Simulation summary

| Compound | Symmetry | Theory | Formation energy [eV per atom] |
|---|---|---|---|
| NaLiTiTeO₆ | R3 | r2SCAN | -2.21 |
| Sc4Zr | I4/m | PBEsol | 0.02 |